DFT results

* orthorhombic AlPS2Se2 (#16), neutral Al vacancy (V_Al) (next to 4 S), 24-atom host supercell: DD-r2SCANH theoretical widest gap near the Fermi level 2.332 eV, theoretical gap between filled and empty levels 2.332 eV, net spin moment of the cell 1 μB, largest spin moment on one atom 0.306 μB
* tetragonal GeS2 (I-42d), neutral Ge interstitial, 30-atom cell: evGW0@r2SCAN theoretical widest gap near the Fermi level 2.882 eV, theoretical gap between filled and empty levels 2.882 eV; vs observed: undoped GeS2 (phase not stated): band gap 3.4 eV
* monoclinic Zn3SbI3 (#6), neutral Zn-on-Sb antisite (Zn_Sb), 28-atom host supercell: r²SCAN (remark: doubtful: the moment doesn't fit the electron count, so bands are partly filled on this k-mesh) theoretical widest gap near the Fermi level 0.561 eV, theoretical gap between filled and empty levels 0.000 eV
* tetragonal ZnAg2SiTe4 (#121), neutral Ag vacancy (V_Ag), 32-atom host supercell: r²SCAN theoretical widest gap near the Fermi level 0.647 eV, theoretical gap between filled and empty levels 0.000 eV
* tetragonal K2TeBr4I2 (#87), neutral K vacancy (V_K), 36-atom host supercell: HSE06 theoretical widest gap near the Fermi level 2.107 eV, largest spin moment on one atom 0.056 μB
* Mg2GeO4 (Pbam): HSE06 theoretical widest gap near the Fermi level 5.412 eV, theoretical gap between filled and empty levels 5.412 eV; vs observed: Mg2GeO4 (spinel, Fd-3m): optical gap 5.1 eV (film, spectroscopic ellipsometry)
* monoclinic ZnCu2SiO4 (#12), substitutional S on the O site (S_O) (4-fold site), site fraction 1/16: r2SCAN+rVV10 theoretical widest gap near the Fermi level 1.421 eV, theoretical gap between filled and empty levels 1.421 eV
* rhombohedral GaAl5P6 (gallium aluminum phosphide) (#146), neutral Al vacancy (V_Al) (site 2 of 3), 48-atom host supercell: WC (remark: doubtful: the moment doesn't fit the electron count, so bands are partly filled on this k-mesh) theoretical widest gap near the Fermi level 1.337 eV, theoretical gap between filled and empty levels 0.021 eV